Computed values

* zincblende InP (F-43m), S–vacancy defect pair (S_{P}–V_{In}), charge 0, spin 1, about Cs symmetry, nucleus: In with 4 P at 2.55 to 2.57 Å, 2.55 Å from the atom with the most spin, mean of 2 alike: HSE06 (remark: the ground state is unsure; the isotropic part lacks core polarization) isotropic ¹¹⁵In hyperfine coupling a -50.3 MHz, axial ¹¹⁵In hyperfine coupling b (A∥ = a + 2b) 1.72 MHz
* bixbyite In2O3, Hf–Zn defect pair (Hf_{In}–Zn_{In}), charge +1, spin 1/2, on the In site with 6 O at a mean 2.19 Å and the In site with 6 O at a mean 2.19 Å, about C1 symmetry, nucleus: In with 6 O at 2.16 to 2.24 Å, 2.24 Å from the atom with the most spin: DD-PBE0 on HSE06 geometries (remark: a lower, rearranged state exists; the isotropic part lacks core polarization) isotropic ¹¹⁵In hyperfine coupling a -71.3 MHz, axial ¹¹⁵In hyperfine coupling b (A∥ = a + 2b) -0.84 MHz